Calculated properties

Q: What does Boltzmann equation in r²SCAN give for ZnHfF6 (#225) (temperature: 300) (remark: relaxed again into space group R-3, with a volume 12% smaller than its try's)?
A: The average κL at 300 K (BTE, r2SCAN) is 3.14 W/mK, the minimum over directions of the lattice thermal conductivity κl at 300 K from r2SCAN Boltzmann transport is 2.84 W/mK, the κL,max/κL,min at 300 K (r2SCAN, BTE) is 1.32, the average phonon linewidth-to-frequency ratio at 300 K from the Boltzmann transport equation with r2SCAN is 4.49 % and the wave-like tunneling fraction of the lattice thermal conductivity at 300 K from the Boltzmann transport equation with r2SCAN is 12.43 %.

Task: estimate the Boltzmann equation in r²SCAN+rVV10 result for stannite-type Cu2CdSiTe4 (temperature: 300).
Answer: average κL at 300 K (BTE, r2SCAN) 5.04 W/mK, minimum over directions of the lattice thermal conductivity κl at 300 K from r2SCAN Boltzmann transport 4.25 W/mK, κL,max/κL,min at 300 K (r2SCAN, BTE) 1.28, average phonon linewidth-to-frequency ratio at 300 K from the Boltzmann transport equation with r2SCAN 1.57 % and wave-like tunneling fraction of the lattice thermal conductivity at 300 K from the Boltzmann transport equation with r2SCAN 1.94 %

Task: estimate the Boltzmann equation in r²SCAN result for Cu2CdGeTe3S (#8) (temperature: 300).
Answer: average κL at 300 K (BTE, r2SCAN) 3.83 W/mK, minimum over directions of the lattice thermal conductivity κl at 300 K from r2SCAN Boltzmann transport 3.36 W/mK, κL,max/κL,min at 300 K (r2SCAN, BTE) 1.26, average phonon linewidth-to-frequency ratio at 300 K from the Boltzmann transport equation with r2SCAN 2.06 % and wave-like tunneling fraction of the lattice thermal conductivity at 300 K from the Boltzmann transport equation with r2SCAN 1.75 %

Task: estimate the Boltzmann equation in r²SCAN+rVV10 result for HgCdTe2 (#115) (temperature: 300).
Answer: average κL at 300 K (BTE, r2SCAN) 0.88 W/mK, minimum over directions of the lattice thermal conductivity κl at 300 K from r2SCAN Boltzmann transport 0.79 W/mK, κL,max/κL,min at 300 K (r2SCAN, BTE) 1.17, average phonon linewidth-to-frequency ratio at 300 K from the Boltzmann transport equation with r2SCAN 5.59 % and wave-like tunneling fraction of the lattice thermal conductivity at 300 K from the Boltzmann transport equation with r2SCAN 8.30 %